Relaxed structures from a DFT study of Zr(NEtMe)4 adsorbed on GaN(0001), with OH on three in four of the top Ga atoms and H2O on the rest

They can include metastable forms and reference structures, such as a clean host or a free molecule. Learned potentials proposed many of the starting structures, and made any amorphous part.

A slab (C12Ga48H56N52O12Zr), relaxed in r2SCAN+rVV10 with the first 57 atoms held:
181
Lattice="11.0056 0 0 -5.5028 9.5311 0 0 0 36" pbc="T T F"
H 1.828 0.011 5
H -0.904 1.588 5.001
H 1.827 3.166 5.001
H 7.331 3.188 5
H 4.599 4.765 5.001
H 7.33 6.343 5
H 1.828 6.365 5.001
H -0.904 7.942 5.001
H 1.827 9.52 5.001
N 7.339 0.003 6.021
N 4.586 1.588 5.954
N 10.085 1.588 6.021
N 1.836 3.18 6.021
N 7.339 3.174 6.02
N -0.917 4.766 5.954
N 4.582 4.765 6.021
N -3.667 6.357 6.02
N 1.836 6.351 6.021
N -0.921 7.942 6.021
N 4.586 7.942 5.954
N -3.667 9.528 6.02
Ga 3.708 0.068 6.604
Ga 0.917 1.588 6.64
Ga 6.341 1.589 6.604
Ga 3.708 3.109 6.604
Ga -1.795 3.245 6.604
Ga 0.839 4.766 6.604
Ga 6.42 4.765 6.64
Ga -1.795 6.286 6.604
Ga 3.708 6.422 6.604
Ga 0.917 7.942 6.64
Ga 6.342 7.943 6.604
Ga 3.708 9.463 6.603
N 3.668 0 8.56
N 9.171 0 8.56
N 0.917 1.589 8.56
N 6.42 1.589 8.56
N -1.834 3.177 8.56
N 3.668 3.177 8.56
N 0.917 4.766 8.56
N 6.42 4.766 8.56
N -1.834 6.354 8.56
N 3.668 6.354 8.56
N -4.586 7.943 8.56
N 0.917 7.943 8.56
Ga 1.834 0 9.198
Ga 7.337 0 9.198
Ga -0.917 1.589 9.198
Ga 4.586 1.589 9.198
Ga 1.834 3.177 9.198
Ga 7.337 3.177 9.198
Ga -0.917 4.766 9.198
Ga 4.586 4.766 9.198
Ga -3.668 6.354 9.198
Ga 1.834 6.354 9.198
Ga -0.917 7.943 9.198
Ga 4.586 7.943 9.198
N -0.91 1.597 11.127
N 1.833 3.181 11.146
N 7.332 3.164 11.143
N -0.915 4.774 11.141
N 4.589 4.77 11.142
N 7.334 6.34 11.131
N 1.827 6.358 11.146
N -0.912 7.944 11.143
N 4.583 7.952 11.133
N -3.659 9.527 11.133
N 1.824 9.527 11.149
N 4.585 1.589 11.158
Ga 9.168 0.018 11.77
Ga 0.92 1.578 11.772
Ga 6.417 1.58 11.823
Ga -1.832 3.183 11.778
Ga 3.671 3.182 11.786
Ga 0.911 4.772 11.799
Ga 6.427 4.753 11.792
Ga -1.84 6.36 11.789
Ga 3.665 6.366 11.77
Ga -4.582 7.935 11.761
Ga 0.912 7.941 11.821
Ga -1.829 9.524 11.804
N 9.181 0.035 13.702
N 0.935 1.57 13.7
N -1.828 3.186 13.703
N 3.668 3.202 13.748
N 6.425 4.737 13.734
N -1.852 6.365 13.722
N 3.673 6.383 13.712
N 6.422 7.927 13.687
N 6.412 1.567 13.793
N 0.912 4.769 13.763
N 0.908 7.933 13.773
N -1.832 9.518 13.758
Ga 1.822 3.169 14.298
Ga 4.596 4.793 14.303
Ga 4.599 7.975 14.271
Ga -0.898 1.618 14.357
Ga 4.567 1.587 14.398
Ga 7.364 3.159 14.395
Ga -0.939 4.768 14.374
Ga 7.333 6.344 14.374
Ga 1.844 6.353 14.415
Ga -0.929 7.932 14.415
Ga -3.674 9.511 14.357
Ga 1.86 9.514 14.409
O -0.607 1.765 16.168
O 4.201 1.78 16.182
O 1.838 2.881 16.206
O 7.728 3.095 16.191
O -1.007 4.981 16.194
O 4.659 5.122 16.205
O 6.91 6.25 16.154
O 2.259 6.325 16.193
O 4.691 8.286 16.19
O 2.185 9.315 16.216
O -3.916 9.384 16.19
H -1.072 6.726 16.343
O -1.037 7.719 16.275
H 2.679 2.341 16.386
H 0.998 2.378 16.428
H 5.544 5.644 16.372
H 3.842 5.659 16.43
H 5.563 8.775 16.37
H 3.898 8.851 16.41
H -1.791 4.507 16.516
H 1.867 8.441 16.487
H -3.268 8.76 16.545
H 9.612 2.164 16.571
H 6.975 2.854 16.741
H 4.441 1.065 16.807
H 1.552 6.317 16.897
H -3.501 6.562 16.881
H 2.707 4.582 17.977
H 7.234 1.044 18.125
H 7.708 4.837 18.147
H 2.761 1.495 18.326
H 5.078 2.436 18.303
H 0.283 4.581 18.507
H -4.468 8.215 18.544
N 0.779 6.6 18.556
N -2.856 6.867 18.604
H 2.755 7.419 18.567
N 4.577 0.438 18.697
H -1.65 5.123 18.692
H 6.078 6.54 18.706
Zr -0.949 7.868 18.74
C -2.689 5.432 18.844
H -2.957 9.361 18.797
H 1.479 8.552 18.919
C 3.171 0.712 18.975
C 5.346 1.644 19.02
C 2.359 4.669 19.005
C -4.191 7.283 19.05
C 6.852 1.475 19.054
C 0.944 5.237 19.08
C 1.788 7.509 19.082
H 7.321 2.453 19.194
H 2.362 3.668 19.442
H 3.073 5.271 19.57
H 7.162 0.845 19.889
H 8.036 5.135 19.862
H 3.009 1.02 20.019
H 5.009 2.026 19.997
H 0.63 5.193 20.134
H 1.95 7.391 20.163
C 6.664 7.47 20.557
H 5.645 7.783 20.798
N -0.872 7.903 20.826
H -1.285 5.837 20.921
H -3.645 8.226 20.925
H 4.781 0.417 21.149
H 6.863 6.544 21.097
C -1.067 6.679 21.578
C -0.712 9.027 21.729
H 1.448 8.964 21.931
H -0.187 6.396 22.171
H -1.913 6.774 22.279
H -1.577 9.074 22.416
C 0.564 9.007 22.572
H 6.13 0.382 23.179
H 0.597 8.155 23.251

A slab (C12Ga48H56N52O12Zr), relaxed in r2SCAN+rVV10 with the first 57 atoms held:
181
Lattice="11.0056 0 0 -5.5028 9.5311 0 0 0 36" pbc="T T F"
H 1.828 0.011 5
H -0.904 1.588 5.001
H 1.827 3.166 5.001
H 7.331 3.188 5
H 4.599 4.765 5.001
H 7.33 6.343 5
H 1.828 6.365 5.001
H -0.904 7.942 5.001
H 1.827 9.52 5.001
N 7.339 0.003 6.021
N 4.586 1.588 5.954
N 10.085 1.588 6.021
N 1.836 3.18 6.021
N 7.339 3.174 6.02
N -0.917 4.766 5.954
N 4.582 4.765 6.021
N -3.667 6.357 6.02
N 1.836 6.351 6.021
N -0.921 7.942 6.021
N 4.586 7.942 5.954
N -3.667 9.528 6.02
Ga 3.708 0.068 6.604
Ga 0.917 1.588 6.64
Ga 6.341 1.589 6.604
Ga 3.708 3.109 6.604
Ga -1.795 3.245 6.604
Ga 0.839 4.766 6.604
Ga 6.42 4.765 6.64
Ga -1.795 6.286 6.604
Ga 3.708 6.422 6.604
Ga 0.917 7.942 6.64
Ga 6.342 7.943 6.604
Ga 3.708 9.463 6.603
N 3.668 0 8.56
N 9.171 0 8.56
N 0.917 1.589 8.56
N 6.42 1.589 8.56
N -1.834 3.177 8.56
N 3.668 3.177 8.56
N 0.917 4.766 8.56
N 6.42 4.766 8.56
N -1.834 6.354 8.56
N 3.668 6.354 8.56
N -4.586 7.943 8.56
N 0.917 7.943 8.56
Ga 1.834 0 9.198
Ga 7.337 0 9.198
Ga -0.917 1.589 9.198
Ga 4.586 1.589 9.198
Ga 1.834 3.177 9.198
Ga 7.337 3.177 9.198
Ga -0.917 4.766 9.198
Ga 4.586 4.766 9.198
Ga -3.668 6.354 9.198
Ga 1.834 6.354 9.198
Ga -0.917 7.943 9.198
Ga 4.586 7.943 9.198
N -0.912 1.603 11.131
N 1.835 3.173 11.142
N 7.336 3.164 11.147
N -0.917 4.776 11.14
N 4.587 4.769 11.143
N 7.337 6.34 11.133
N 1.83 6.356 11.139
N -0.912 7.94 11.143
N 4.583 7.956 11.136
N -3.666 9.525 11.128
N 7.325 0.001 11.153
N 4.591 1.591 11.157
Ga 9.168 0.024 11.771
Ga 0.92 1.575 11.777
Ga 6.418 1.587 11.836
Ga -1.83 3.192 11.792
Ga 3.669 3.178 11.784
Ga 0.912 4.765 11.786
Ga 6.427 4.753 11.787
Ga -1.838 6.357 11.803
Ga 3.664 6.368 11.764
Ga -4.58 7.932 11.765
Ga 0.915 7.937 11.812
Ga -1.836 9.526 11.787
N 9.178 0.047 13.706
N 0.934 1.564 13.708
N -1.826 3.205 13.723
N 3.666 3.199 13.748
N 6.419 4.735 13.723
N 0.919 4.756 13.729
N -1.857 6.361 13.745
N 3.676 6.387 13.711
N 6.421 7.922 13.696
N -1.845 9.522 13.718
N 6.41 1.578 13.827
N 0.921 7.92 13.761
Ga 1.82 3.166 14.304
Ga 4.596 4.79 14.283
Ga 4.596 7.983 14.259
Ga -0.897 1.629 14.362
Ga 4.544 1.578 14.395
Ga 7.363 3.174 14.419
Ga -0.917 4.785 14.407
Ga 1.847 6.334 14.387
Ga 7.315 6.344 14.383
Ga -0.931 7.944 14.392
Ga -3.669 9.507 14.371
Ga 1.856 9.502 14.4
O 4.093 1.617 16.183
O -0.629 1.834 16.174
O 1.834 2.887 16.221
O 7.757 3.458 16.198
O 4.525 5.02 16.204
O -0.596 5.117 16.181
O 2.177 6.082 16.193
O 7.004 6.25 16.203
O -0.95 8.192 16.212
O 4.653 8.245 16.173
O 2.236 9.327 16.197
O -3.982 9.35 16.194
H 2.639 2.289 16.399
H 0.97 2.418 16.433
H 3.626 5.476 16.398
H 3.818 8.752 16.41
H 5.511 8.762 16.369
H 9.635 2.347 16.531
H 7.384 5.397 16.486
H 5.296 5.587 16.473
H 4.172 0.724 16.554
H 1.422 5.611 16.584
H -0.831 7.326 16.628
H -3.389 8.677 16.559
H 1.558 8.81 16.652
H -1.311 4.865 16.782
H 7.285 2.996 16.906
H 6.302 1.28 17.622
H 8.665 1.102 18.267
H 5.316 2.558 18.299
H 5.826 7.088 18.293
H -2.132 7.457 18.402
H -0.209 3.493 18.46
H 0.007 6.017 18.498
H 4.155 6.561 18.472
C 6.057 1.799 18.561
C 5.121 6.64 18.994
H 4.507 0.388 19.081
N 7.251 2.467 19.069
C 8.381 1.565 19.222
C 0.11 4.046 19.346
H 3.764 4.302 19.262
N -1.884 5.514 19.258
C -0.438 5.458 19.339
C -2.337 6.896 19.325
H 1.202 4.062 19.351
N 5.588 5.338 19.422
C 5.428 0.785 19.515
H -3.424 6.957 19.475
H 9.251 2.103 19.605
Zr 7.416 4.41 19.739
H 0.587 9.469 19.706
H 4.971 7.343 19.826
H 8.171 0.755 19.933
C 4.527 4.539 20.025
H -0.221 3.507 20.237
H -1.869 7.44 20.16
H 4.948 3.571 20.333
H -0.104 5.982 20.251
H 5.183 1.247 20.475
H 3.323 6.087 20.97
C 3.857 5.174 21.239
H 3.133 4.485 21.68
H 7.424 2.01 21.838
N 7.564 4.077 21.77
H 4.604 5.42 21.997
H -2.987 6.121 21.971
C 7.404 2.855 22.534
C 7.862 5.232 22.593
H 5.242 2.85 22.699
H 8.264 2.725 23.212
H -2.225 5.088 23.182
H 7.055 5.482 23.297
C 6.115 2.783 23.352
H 6.063 1.841 23.901
H 6.052 3.594 24.079

A slab (C12Ga48H56N52O12Zr), relaxed in r2SCAN+rVV10 with the first 57 atoms held:
181
Lattice="11.0056 0 0 -5.5028 9.5311 0 0 0 36" pbc="T T F"
H 1.828 0.011 5
H -0.904 1.588 5.001
H 1.827 3.166 5.001
H 7.331 3.188 5
H 4.599 4.765 5.001
H 7.33 6.343 5
H 1.828 6.365 5.001
H -0.904 7.942 5.001
H 1.827 9.52 5.001
N 7.339 0.003 6.021
N 4.586 1.588 5.954
N 10.085 1.588 6.021
N 1.836 3.18 6.021
N 7.339 3.174 6.02
N -0.917 4.766 5.954
N 4.582 4.765 6.021
N -3.667 6.357 6.02
N 1.836 6.351 6.021
N -0.921 7.942 6.021
N 4.586 7.942 5.954
N -3.667 9.528 6.02
Ga 3.708 0.068 6.604
Ga 0.917 1.588 6.64
Ga 6.341 1.589 6.604
Ga 3.708 3.109 6.604
Ga -1.795 3.245 6.604
Ga 0.839 4.766 6.604
Ga 6.42 4.765 6.64
Ga -1.795 6.286 6.604
Ga 3.708 6.422 6.604
Ga 0.917 7.942 6.64
Ga 6.342 7.943 6.604
Ga 3.708 9.463 6.603
N 3.668 0 8.56
N 9.171 0 8.56
N 0.917 1.589 8.56
N 6.42 1.589 8.56
N -1.834 3.177 8.56
N 3.668 3.177 8.56
N 0.917 4.766 8.56
N 6.42 4.766 8.56
N -1.834 6.354 8.56
N 3.668 6.354 8.56
N -4.586 7.943 8.56
N 0.917 7.943 8.56
Ga 1.834 0 9.198
Ga 7.337 0 9.198
Ga -0.917 1.589 9.198
Ga 4.586 1.589 9.198
Ga 1.834 3.177 9.198
Ga 7.337 3.177 9.198
Ga -0.917 4.766 9.198
Ga 4.586 4.766 9.198
Ga -3.668 6.354 9.198
Ga 1.834 6.354 9.198
Ga -0.917 7.943 9.198
Ga 4.586 7.943 9.198
N -0.911 1.6 11.13
N 1.836 3.171 11.141
N 7.335 3.164 11.148
N -0.918 4.774 11.139
N 4.588 4.768 11.144
N 7.336 6.339 11.134
N 1.83 6.358 11.138
N -0.912 7.939 11.142
N 4.582 7.956 11.135
N -3.667 9.525 11.127
N 7.322 0.005 11.155
N 4.592 1.591 11.16
Ga 9.165 0.023 11.771
Ga 0.92 1.574 11.777
Ga 6.418 1.591 11.846
Ga -1.83 3.188 11.79
Ga 3.668 3.178 11.787
Ga 0.914 4.765 11.779
Ga 6.428 4.751 11.791
Ga -1.839 6.357 11.801
Ga 3.664 6.366 11.763
Ga -4.58 7.933 11.763
Ga 0.916 7.939 11.812
Ga -1.836 9.525 11.785
N 9.173 0.043 13.706
N 0.934 1.563 13.708
N -1.823 3.198 13.717
N 6.419 4.734 13.732
N 0.924 4.758 13.719
N -1.858 6.358 13.745
N 3.674 6.384 13.708
N 6.419 7.923 13.692
N -1.847 9.518 13.713
N 6.411 1.589 13.844
N 3.663 3.199 13.754
N 0.922 7.924 13.762
Ga 1.815 3.167 14.306
Ga 4.594 4.79 14.285
Ga 4.593 7.981 14.253
Ga -0.897 1.622 14.359
Ga 4.539 1.574 14.396
Ga 7.376 3.186 14.444
Ga -0.91 4.781 14.388
Ga 1.846 6.335 14.383
Ga 7.312 6.347 14.38
Ga -0.931 7.943 14.386
Ga -3.671 9.505 14.375
Ga 1.854 9.508 14.412
O 4.029 1.581 16.169
O -0.642 1.793 16.176
O 1.797 2.88 16.223
O 7.883 3.494 16.189
O 4.551 5.047 16.211
O -0.635 5.052 16.184
O 2.169 6.069 16.187
O 6.973 6.279 16.204
O -0.955 8.175 16.206
O 4.627 8.216 16.169
O -4.002 9.335 16.192
O 2.23 9.341 16.212
H 2.592 2.265 16.395
H 0.926 2.416 16.424
H 3.653 5.492 16.406
H 5.326 5.636 16.441
H 3.792 8.726 16.406
H 5.478 8.738 16.373
H 4.106 0.685 16.535
H 9.592 2.257 16.537
H 7.417 5.466 16.502
H -1.325 4.556 16.644
H 1.423 5.586 16.58
H -0.897 7.305 16.626
H -3.431 8.641 16.553
H 1.532 8.858 16.673
H 7.367 3.37 17.016
H 6.148 1.673 17.582
H 5.051 2.953 18.084
H -1.987 5.972 18.159
H 8.31 1.574 18.291
C 5.865 2.316 18.425
H 3.681 6.65 18.411
H 6.029 7.654 18.538
H -2.113 7.658 18.624
H -1.306 3.645 18.683
H 0.246 6.86 18.676
N 7.004 3.111 18.872
H 4.729 8.806 18.873
C -1.884 6.651 19.011
H 3.184 4.325 19.095
H 5.48 1.642 19.211
C 8.132 2.223 19.163
C 5.226 7.904 19.236
C 4.229 6.769 19.361
C -1.599 2.978 19.499
C -0.436 6.623 19.497
H -0.776 2.283 19.671
N 4.829 5.501 19.741
H -0.174 5.634 19.88
H 7.88 1.544 19.996
C 3.787 4.521 19.996
N -2.87 6.282 20.005
Zr 6.736 4.796 20.127
H 3.462 7.044 20.105
H 5.671 8.137 20.204
H 4.206 3.559 20.31
H -0.263 7.355 20.289
H -1.711 3.582 20.407
H -3.116 8.252 20.741
H 3.101 4.853 20.79
C -2.972 7.223 21.102
H 5.616 2.32 21.429
H -3.838 6.984 21.737
H -2.092 7.216 21.76
N 6.842 3.928 22.002
C 6.073 2.744 22.329
H -2.603 5.104 22.718
H 6.717 1.961 22.756
H 5.263 2.932 23.047
C 7.685 4.37 23.099
H 8.284 3.52 23.465
H 6.333 5.839 23.938
C 6.922 4.982 24.271
H 6.239 4.261 24.722
H 7.612 5.318 25.049

A slab (C12Ga48H56N52O12Zr), relaxed in r2SCAN+rVV10 with the first 57 atoms held:
181
Lattice="11.0056 0 0 -5.5028 9.5311 0 0 0 36" pbc="T T F"
H 1.828 0.011 5
H -0.904 1.588 5.001
H 1.827 3.166 5.001
H 7.331 3.188 5
H 4.599 4.765 5.001
H 7.33 6.343 5
H 1.828 6.365 5.001
H -0.904 7.942 5.001
H 1.827 9.52 5.001
N 7.339 0.003 6.021
N 4.586 1.588 5.954
N 10.085 1.588 6.021
N 1.836 3.18 6.021
N 7.339 3.174 6.02
N -0.917 4.766 5.954
N 4.582 4.765 6.021
N -3.667 6.357 6.02
N 1.836 6.351 6.021
N -0.921 7.942 6.021
N 4.586 7.942 5.954
N -3.667 9.528 6.02
Ga 3.708 0.068 6.604
Ga 0.917 1.588 6.64
Ga 6.341 1.589 6.604
Ga 3.708 3.109 6.604
Ga -1.795 3.245 6.604
Ga 0.839 4.766 6.604
Ga 6.42 4.765 6.64
Ga -1.795 6.286 6.604
Ga 3.708 6.422 6.604
Ga 0.917 7.942 6.64
Ga 6.342 7.943 6.604
Ga 3.708 9.463 6.603
N 3.668 0 8.56
N 9.171 0 8.56
N 0.917 1.589 8.56
N 6.42 1.589 8.56
N -1.834 3.177 8.56
N 3.668 3.177 8.56
N 0.917 4.766 8.56
N 6.42 4.766 8.56
N -1.834 6.354 8.56
N 3.668 6.354 8.56
N -4.586 7.943 8.56
N 0.917 7.943 8.56
Ga 1.834 0 9.198
Ga 7.337 0 9.198
Ga -0.917 1.589 9.198
Ga 4.586 1.589 9.198
Ga 1.834 3.177 9.198
Ga 7.337 3.177 9.198
Ga -0.917 4.766 9.198
Ga 4.586 4.766 9.198
Ga -3.668 6.354 9.198
Ga 1.834 6.354 9.198
Ga -0.917 7.943 9.198
Ga 4.586 7.943 9.198
N -0.912 1.602 11.132
N 1.835 3.173 11.143
N 7.337 3.163 11.145
N -0.917 4.774 11.142
N 4.585 4.769 11.141
N 7.339 6.341 11.131
N 1.827 6.357 11.142
N -0.912 7.941 11.145
N 4.584 7.955 11.136
N -3.667 9.526 11.13
N 4.589 1.591 11.153
N 1.823 9.528 11.151
Ga 9.167 0.022 11.771
Ga 0.918 1.576 11.78
Ga 6.417 1.583 11.826
Ga -1.831 3.189 11.794
Ga 3.67 3.178 11.785
Ga 0.913 4.765 11.788
Ga 6.426 4.754 11.78
Ga -1.838 6.358 11.802
Ga 3.663 6.367 11.764
Ga -4.578 7.931 11.764
Ga 0.914 7.938 11.82
Ga -1.836 9.527 11.789
N 9.177 0.041 13.704
N 0.929 1.566 13.713
N -1.828 3.199 13.731
N 6.418 4.737 13.712
N 0.921 4.755 13.734
N -1.855 6.359 13.744
N 3.673 6.386 13.709
N 6.425 7.919 13.695
N -1.845 9.527 13.721
N 6.41 1.573 13.802
N 3.669 3.197 13.752
N 0.916 7.923 13.776
Ga 1.823 3.163 14.306
Ga 4.596 4.791 14.283
Ga 4.598 7.98 14.254
Ga -0.903 1.62 14.371
Ga 4.556 1.577 14.391
Ga 7.354 3.169 14.398
Ga -0.917 4.782 14.4
Ga 1.848 6.335 14.395
Ga 7.317 6.338 14.383
Ga -0.938 7.944 14.4
Ga -3.67 9.506 14.37
Ga 1.856 9.509 14.407
O 4.192 1.629 16.204
O -0.587 1.772 16.176
O 1.876 2.859 16.224
O 7.618 3.357 16.208
O -0.689 5.096 16.192
O 4.591 5.059 16.201
O 2.19 6.092 16.192
O 6.969 6.227 16.201
O -1.035 8.179 16.218
O 4.698 8.222 16.167
O -3.947 9.341 16.196
O 2.275 9.42 16.197
H 2.7 2.293 16.405
H 3.713 5.517 16.421
H 5.398 5.636 16.395
H 5.574 8.717 16.361
H 3.893 8.751 16.429
H 1.037 2.364 16.454
H 7.376 5.401 16.516
H 4.236 0.727 16.56
H 1.442 5.643 16.615
H -0.954 7.315 16.648
H -3.299 8.715 16.555
H 9.628 2.038 16.665
H 6.986 2.866 16.746
H -1.272 4.555 16.736
H 1.584 9.012 16.732
H 5.723 1.838 18.067
H -0.092 3.48 18.261
H 2.944 7.793 18.386
H 7.449 1.715 18.472
H 0.676 1.086 18.606
H 8.477 3.961 18.598
H 5.048 6.484 18.707
H 4.342 8.824 18.667
C 6.431 1.598 18.866
H -1.541 5.388 18.96
H 6.301 0.542 19.118
C 3.676 8.102 19.152
C -0.521 3.51 19.276
C -1.774 4.369 19.277
C 0.42 1.332 19.647
C 4.497 6.881 19.564
N -0.766 2.166 19.747
H 6.196 3.548 19.749
H 0.253 3.992 19.902
H 3.864 6.081 19.954
H 1.176 7.735 19.958
H 1.298 1.806 20.114
C 6.19 2.491 20.071
H 0.274 0.371 20.169
N 2.999 8.774 20.244
H -2.221 4.412 20.272
H 5.219 7.149 20.339
H 5.172 2.306 20.455
C 1.872 8.028 20.763
Zr 8.89 1.156 20.935
N 7.164 2.293 21.125
H 2.166 7.108 21.287
H 1.303 8.637 21.475
H 0.414 2.975 22.049
H 6.815 4.172 22.042
C 6.832 3.097 22.285
H -1.123 3.741 22.463
H 5.835 2.846 22.679
N 9.596 1.04 22.876
C -0.248 3.231 22.878
H 7.556 2.94 23.085
H 3.19 8.677 23.088
H 0.272 3.936 23.527
C -0.65 1.992 23.659
C 3.772 9.398 23.668
H 4.679 8.88 24.015
H 0.255 1.51 24.064
H -1.242 2.295 24.54
H 8.689 0.131 24.561

A slab (C12Ga48H56N52O12Zr), relaxed in r2SCAN+rVV10 with the first 57 atoms held:
181
Lattice="11.0056 0 0 -5.5028 9.5311 0 0 0 36" pbc="T T F"
H 1.828 0.011 5
H -0.904 1.588 5.001
H 1.827 3.166 5.001
H 7.331 3.188 5
H 4.599 4.765 5.001
H 7.33 6.343 5
H 1.828 6.365 5.001
H -0.904 7.942 5.001
H 1.827 9.52 5.001
N 7.339 0.003 6.021
N 4.586 1.588 5.954
N 10.085 1.588 6.021
N 1.836 3.18 6.021
N 7.339 3.174 6.02
N -0.917 4.766 5.954
N 4.582 4.765 6.021
N -3.667 6.357 6.02
N 1.836 6.351 6.021
N -0.921 7.942 6.021
N 4.586 7.942 5.954
N -3.667 9.528 6.02
Ga 3.708 0.068 6.604
Ga 0.917 1.588 6.64
Ga 6.341 1.589 6.604
Ga 3.708 3.109 6.604
Ga -1.795 3.245 6.604
Ga 0.839 4.766 6.604
Ga 6.42 4.765 6.64
Ga -1.795 6.286 6.604
Ga 3.708 6.422 6.604
Ga 0.917 7.942 6.64
Ga 6.342 7.943 6.604
Ga 3.708 9.463 6.603
N 3.668 0 8.56
N 9.171 0 8.56
N 0.917 1.589 8.56
N 6.42 1.589 8.56
N -1.834 3.177 8.56
N 3.668 3.177 8.56
N 0.917 4.766 8.56
N 6.42 4.766 8.56
N -1.834 6.354 8.56
N 3.668 6.354 8.56
N -4.586 7.943 8.56
N 0.917 7.943 8.56
Ga 1.834 0 9.198
Ga 7.337 0 9.198
Ga -0.917 1.589 9.198
Ga 4.586 1.589 9.198
Ga 1.834 3.177 9.198
Ga 7.337 3.177 9.198
Ga -0.917 4.766 9.198
Ga 4.586 4.766 9.198
Ga -3.668 6.354 9.198
Ga 1.834 6.354 9.198
Ga -0.917 7.943 9.198
Ga 4.586 7.943 9.198
N -0.912 1.593 11.149
N 4.586 1.578 11.136
N 1.824 3.162 11.144
N 7.355 3.17 11.134
N -0.922 4.764 11.149
N 4.58 4.775 11.127
N -3.673 6.362 11.138
N 1.831 6.355 11.139
N -0.92 7.951 11.145
N 4.595 7.954 11.136
N 1.839 9.517 11.145
N 1.826 0.003 11.15
Ga 3.669 3.171 11.75
Ga 6.425 4.756 11.744
Ga 3.654 0.003 11.807
Ga 9.182 0.004 11.797
Ga 0.909 1.577 11.826
Ga 6.425 1.583 11.768
Ga -1.821 3.173 11.823
Ga 0.917 4.762 11.784
Ga -1.836 6.359 11.785
Ga 3.67 6.381 11.771
Ga -4.589 7.948 11.81
Ga 0.909 7.934 11.801
N 9.191 0.003 13.734
N 6.429 1.577 13.7
N 3.685 3.179 13.678
N 6.418 4.737 13.659
N 0.923 4.759 13.721
N -1.848 6.366 13.722
N 3.686 6.396 13.713
N 3.638 0.017 13.761
N 0.908 1.575 13.788
N -1.813 3.169 13.798
N -4.587 7.947 13.769
N 0.9 7.918 13.754
Ga 4.59 4.769 14.214
Ga 4.599 1.601 14.339
Ga 1.854 3.181 14.344
Ga 7.321 6.329 14.32
Ga 1.84 9.519 14.317
Ga 7.332 3.16 14.352
Ga -0.904 4.792 14.379
Ga 1.852 6.338 14.359
Ga -0.945 7.954 14.387
Ga 4.603 7.967 14.433
Ga 1.814 0 14.457
Ga 10.098 1.567 14.46
O 2.099 3.137 16.143
O 4.449 4.964 16.14
O 7.017 6.049 16.11
O 2.09 9.518 16.126
O 4.657 1.763 16.175
O 7.301 3.349 16.186
O -0.728 5.115 16.181
O 2.154 6.116 16.184
O -1.072 8.191 16.221
O 10.098 1.316 16.348
H 2.977 2.747 16.314
H 7.174 5.091 16.285
H 3.529 5.429 16.288
O 4.543 8.06 16.341
H 5.179 5.582 16.37
O -3.822 9.367 16.358
H 9.162 1.096 16.536
H 6.533 2.86 16.525
H 1.469 5.523 16.527
H 3.616 8.356 16.471
H 4.698 0.875 16.555
H -0.949 7.321 16.629
H -2.969 8.948 16.581
H 1.31 9.219 16.605
H -1.43 4.685 16.681
H 1.194 2.189 17.313
H 6.623 7.074 17.384
H -0.909 3.028 17.971
H 2.506 7.629 17.957
H 3.408 0.888 18.1
H 0.453 4.145 18.113
Zr 5.475 9.436 18.128
H 7.909 2.314 18.175
H 3.993 6.22 18.197
N 0.951 2.1 18.318
H 6.36 5.191 18.263
H -2.559 8.234 18.348
H 2.664 3.292 18.366
N 6.543 7.285 18.397
C 0.014 3.228 18.511
H -2.507 6.482 18.545
H 1.432 8.896 18.533
C 2.392 8.397 18.718
N 3.496 9.33 18.746
C -3.052 7.391 18.825
C 6.014 5.986 18.933
H 6.656 1.369 18.976
C 2.249 2.477 18.966
C 3.248 1.347 19.074
C 7.616 1.867 19.126
C 4.514 5.922 19.102
H 4.22 4.896 19.335
H 4.209 1.743 19.41
C 8.689 0.912 19.642
H -0.207 3.375 19.569
H 2.285 7.895 19.694
H 2.91 0.583 19.772
H 9.595 1.496 19.817
H 7.46 2.671 19.851
H 6.503 5.793 19.891
H 4.174 6.569 19.907
H -2.999 7.53 19.904
H 2.042 2.889 19.952
N -5.015 9.494 20.241
H 8.398 0.523 20.631
H 0.469 2.051 20.624
H 6.008 7.43 20.599
C 0.663 1.109 21.115
C 5.882 8.351 21.145
H 3.724 8.135 21.27
H 1.68 1.154 21.541
C 4.578 8.222 21.941
H -4.29 8.388 21.869
H -0.025 1.075 21.968
H 4.617 7.323 22.562
H 4.398 9.068 22.605

The free adsorbate (C12H32N4Zr), relaxed in r2SCAN+rVV10:
49
C12H32N4Zr
Zr -0.234 0.141 0.009
C 2.311 -2.413 -2.132
C 1.327 -2.424 -0.964
N 1.32 -1.202 -0.181
C 2.518 -1.02 0.615
H 2.078 -1.597 -2.82
H 3.339 -2.283 -1.79
H 2.263 -3.353 -2.686
H 1.554 -3.284 -0.312
H 0.316 -2.59 -1.352
H 2.4 -0.164 1.288
H 2.724 -1.903 1.24
H 3.414 -0.828 0.01
C 0.875 2.367 3.295
C -0.438 1.985 2.616
N -0.416 0.682 1.981
C -0.443 -0.432 2.91
H 1.686 2.385 2.564
H 1.143 1.661 4.082
H 0.803 3.358 3.75
H -1.255 2.024 3.355
H -0.67 2.733 1.852
H 0.427 -0.46 3.58
H -0.447 -1.384 2.363
H -1.347 -0.416 3.537
C 2.495 1.857 -1.497
C 1.159 2.519 -1.772
N 0.069 1.873 -1.077
C -1.182 2.587 -1.262
H 2.483 0.809 -1.802
H 2.73 1.891 -0.43
H 3.296 2.365 -2.035
H 1.209 3.579 -1.47
H 0.967 2.53 -2.859
H -2.005 2.08 -0.741
H -1.468 2.659 -2.322
H -1.13 3.612 -0.864
C -3.308 -2.786 0.085
C -3.109 -1.273 0.127
N -1.954 -0.807 -0.613
C -2.081 -0.938 -2.051
H -4.165 -3.079 0.696
H -2.421 -3.296 0.466
H -3.492 -3.14 -0.931
H -2.995 -0.957 1.169
H -4.022 -0.78 -0.25
H -2.987 -0.438 -2.43
H -2.111 -1.982 -2.392
H -1.224 -0.469 -2.553
